MS-PBEl gives a HfNb$_2$C$_3$(10$\bar{1}$0) slab (space group P$\bar{3}$m1) (d$_{slab}$ = 11.0 Å) an electronic density of states near the Fermi level (within about 0.2 eV) of 0.257 states/eV per atom.

PBEsol predicts that CaMgAu$_2$ (space group P4/mmm) has an electronic density of states near the Fermi level (within about 0.4 eV) of 0.400 states/eV per atom.

r2SCAN+SOC gives the (001) surface of Pd8InGa2 (space group Immm) (12.1 Å film) a computed band gap of 0.00 eV.

HSE06 predicts that Ge$_{\mathrm{As}}$ in Sr$_5$BiAs$_2$ (space group Fmmm) (substituted fraction x = 1/8) has a substitution energy of 1.82 eV.

r2SCAN predicts that CrFePd$_5$Pt (space group Amm2) has an average distance from Pd to its 12 nearest neighbors of 2.745 Å.

r2SCAN predicts that a Li$_3$In$_2$(10$\bar{1}$1) slab (space group R$\bar{3}$m) (d$_{slab}$ = 3.9 Å) (remark: doubtful: it includes the strain energy of another functional's geometry) has a surface energy of 0.73 J/m2.

optPBE-vdW gives an Au$_2$Cu(100) slab (space group Pnma) (d$_{slab}$ = 8.3 Å) a vacuum work function of 5.03 eV.

HSE06 gives In8PAs3Sb4 (space group Cm) a computed energy gap between occupied and unoccupied states of 0.000 eV.